DFT results

BaGd₂ZnO₅ (barium gadolinium zinc oxide) in Pnma, No. 62
functional: PBE
ΔHf: -2.81 eV atom⁻¹

AsI₃ in R3̄, No. 148
functional: PBE+D3
remark: it relaxed far from the starting structure
ΔHf: -0.18 eV atom⁻¹
measured: formation enthalpy -58.2 kJ/mol (D0_5, trigonal, 298 K)

MAX-phase Ti₂GeC
functional: rVV10
ΔHf: -0.75 eV atom⁻¹

InGaO₃ II
functional: r2SCAN
ΔHf: -1.96 eV atom⁻¹